H-decorated O vacancy near the interface of amorphous HfO2 on amorphous In2O3, a-HfO2 side of interface 1, d = 2.0 Å / DFT-r2SCAN (remark: one site in one model; a lower structure may be missing; the passivant doesn't stay bonded at the defect; not checked against measurements) / binding energy (positive if bound) relative to interstitial H 5.4 Å into the amorphous HfO2 (Fermi level at the VBM of amorphous In2O3) 0.70 eV / binding energy (positive if bound) relative to interstitial H 5.4 Å into the amorphous HfO2 (Fermi level at the CBM of amorphous In2O3) 0.70 eV